{"formula": "Mg3Cd3Se5Te", "sg": "P3m1", "xc": "DFT (r2SCAN)", "hole mass (harmonic mean over directions) [m_e]": 0.374}
{"formula": "ordered CdBr0.25Cl1.75", "sg": "Pm", "xc": "r2SCAN+D3(BJ)", "remark": "doubtful", "hole mass (harmonic mean over directions) [m_e]": 1.304}